DFT results

Within PBEsol, a suspended (111)-oriented film, 0.41 nm in thickness, of AlCo (space group Pm-3m, No. 221) (5-layer slab, Al-terminated on both sides) (remark: not checked against measurements) is found to have an excess energy over the bulk crystal (0 K, surplus atoms referred to Al metal) of 0.721 eV/atom and an excess energy per nominal surface area (0 K, surplus atoms referred to Al metal) of 2.09 J/m².

Within PBEsol on rescaled r2SCAN geometries, a free-standing 0.35 nm thick (001) film of Ni2Si (space group Pnma) (6 atomic layers, both faces Ni-terminated and cut 0.64 Å above the next Si layer) (remark: not checked against measurements) is found to have an excess energy over the bulk crystal (0 K) of 0.892 eV/atom and an excess energy per nominal surface area (0 K) of 2.36 J/m².

A free-standing 1.22 nm thick (100) film of PtAl (space group P213) (10 atomic layers, both faces Al/Pt-terminated and cut 0.92 Å above the next Al/Pt layer) was studied in PBEsol on rescaled r2SCAN geometries (remark: not checked against measurements), where its excess energy over the bulk crystal (0 K) equals 0.245 eV/atom and its excess energy per nominal surface area (0 K) equals 1.66 J/m².

Within r2SCAN, a freestanding 1.01-nm-diameter nanowire oriented along the [110] direction of CoSi2 (space group Fm-3m, No. 225) (modeled as a periodic Co8Si16 cell of 24 atoms) (remark: not checked against measurements; magnetic here, unlike the bulk, perhaps spuriously) is found to have an excess energy over the bulk crystal (0 K) of 0.622 eV/atom and an excess energy per nominal surface area (0 K) of 2.01 J/m².